Simulation summary

| Compound | Case | Method | Remark | Result |
|---|---|---|---|---|
| bare tungsten(110) | reaction HfCp2Cl2 → Hf(C5H5)2Cl* + Cl* (HfCp2Cl2 = dichlorobis(cyclopentadienyl)hafnium) at a full inhibitor layer of butanethiol (bound by BuSH → C4H9* + S* + ½ H2; 2.7 per nm²), less one molecule per cell,, 10 Pa gas pressure, 1.48 nm² cell | transition-state theory on r²SCAN+rVV10 | not checked against measurements; the inhibitors move aside, over an unknown barrier; with estimated vibrations | log₁₀ of the forward reaction rate per surface site (s⁻¹) at 250 °C, back reaction ignored 4.1 |
| dehydrated amorphous SiO2 with 1.4 free OH groups per nm² and strained, exposed Si atoms | reaction MoCl5 → MoCl4* + Cl* at a full inhibitor layer of aniline (bound by aniline → C6H6N* + H*; 1.4 per nm²), less one molecule per cell,, 10 Pa gas pressure, 1.45 nm² cell | transition-state theory on rev-vdW-DF2//r²SCAN+rVV10 | not checked against measurements; one patch of a glass that a learned potential made; the slab has a lower form; with estimated vibrations | log₁₀ of the forward reaction rate per surface site (s⁻¹) at 400 °C, back reaction ignored 4.1 |